cupric oxide (CuO) (I4/m, no. 87) by HSE -> calculated VBM–CBM gap 2.76 eV
CaRuSn (P4/nmm, no. 129) by r²SCAN -> Ca-3d N(EF) per eV per Ca atom 0.12, Ru-4d N(EF) per eV per Ru atom 0.42, Sn-5s N(EF) per eV per Sn atom 0.019, Sn-5p N(EF) per eV per Sn atom 0.27